Computed values

We ran G0W0 with spin-orbit coupling on CdBeTe2 (#122) and found that its theoretical bandgap energy is 2.77 eV.
We ran DD-r2SCANH with spin-orbit coupling on CsSb2O4(PO4) (C2/m) and found that its Eg^dir − Eg (DD-r2SCANH) is 0.15 eV.
When the (001) surface of TaRu4Al3 (P4/mmm) is calculated with r2SCAN, the E_surf is 2.81 J m-2.
When Cu3P (#194) is calculated with r2SCAN+rVV10, the heat of formation is 0.02 eV atom⁻¹. Measurements on Cu3P (P63cm) find a formation enthalpy of -36.2 kcal/mol (298 K).
We ran r2SCAN+rVV10 on Ba2NbO4 (#139) and found that its bulk modulus B is 128 GPa.
When a (10-14)-oriented surface of dolomite-type BaSn(BO3)2 is calculated with r2SCAN, the E_vac − E_VBM is 6.01 eV.
When a (0001)-oriented surface of KNb12C8Se8 (#164) is calculated with learned potential, on a structure that it relaxed and DFT didn't, the H adsorption energy from a machine-learned potential (geometry optimized with that potential, not DFT) is 0.95 eV, the E_ads of OH (MLIP energy and geometry, no DFT relaxation) is 1.70 eV and the E_ads of H2O (MLIP energy and geometry, no DFT relaxation) is -0.78 eV.
When BiVO4 (#198) is calculated with r2SCAN, the heat of formation is -2.11 eV atom⁻¹.
When MgAl2O4 (#198) is calculated with r2SCAN, the surface energy weighted by Wulff facet area fractions is 1.28 J m-2, the proportion of the equilibrium particle surface occupied by the dominant facet type is 100 %, the degree of flatness of the equilibrium particle shape is 1, the elongation ratio of the Wulff shape is 1, the Wulff shape sphericity Ψ is 0.81 and the formation energy at a particle size of 5 nm is -3.108 eV atom⁻¹. In the lab, MgAl2O4 (spinel, Fd-3m) shows a mean surface energy of 1.8 J/m² (surface enthalpy, average over faces, derived indirectly, oxide melt solution calorimetry).
We ran an optimally tuned hybrid (PBE-based, with a spin-orbit correction) on ZnSn3O7 (#2) and found that its min. direct gap minus Eg (optimally tuned hybrid DFT) is 0.04 eV.
When Ac2Al9 (#63) (elements: metals) is calculated with r2SCAN (remark: another defect is cheaper), the minimum site-exchange energy of two unlike atoms is 3.03 eV.
When NdTbGaAlO6 (#2) is calculated with r2SCAN, the D_calc is 7.56 g/cm3 and the E_hull (compound itself excluded from the hull) is 29 meV/atom.
We ran r2SCAN on Cu18Au6TlTe (Cmcm) and found that its D_calc is 11.77 g/cm3, its E_hull (compound itself excluded from the hull) is 28 meV/atom, its cohesive energy of the solid is 3.69 eV atom⁻¹ and its N(EF) is 0.31 per eV per atom.
We ran HSE06 on BaAlGeN3 (Cc) and found that its average volume per atom is 13.6 Å³ per atom.
We ran r2SCAN on Ta4Nb4NiBeSi2 (#75) and found that its average volume per atom is 15.7 Å³ per atom.
When Os2TiSn (#225) is calculated with r2SCAN+rVV10, the modulus of rigidity (G) is 137 GPa and the Young's modulus is 349 GPa.
When Ti6Nb2C7 (#212) is calculated with r2SCAN, the D_calc is 5.51 g/cm3, the E_hull (compound itself excluded from the hull) is -23 meV/atom, the cohesive energy of the solid is 7.23 eV atom⁻¹ and the N(EF) is 0.34 per eV per atom.
When ZnAu2O4 (#70) is calculated with r2SCAN for the defects, against the other code's G0W0 band edges, the p-type doping limit above the G0W0 VBM is 1.20 eV and the n-type Fermi-level limit below the G₀W₀ conduction band edge is 0.24 eV.
When Ca2ThB6C6 (Pbam) is calculated with PBEsol, the net magnetic moment μ is 0.00 μ_B/atom.
We ran r2SCAN on CsNi12N4 (#123) and found that its average volume per atom is 15.0 Å³ per atom.
When Sc2Ti6TaN9 (P-31m) is calculated with r2SCAN, the net magnetic moment μ is 0.00 μ_B/atom.
When Ta4NbC5 (I4/m) is calculated with r2SCAN, the heat of formation is -0.68 eV atom⁻¹.
We ran r2SCAN on MnAl2SnN4 (I-4) and found that its heat of formation is -0.86 eV atom⁻¹.
We ran evGW0 on BeGeP2 (I-42d) and found that its theoretical bandgap energy is 1.91 eV.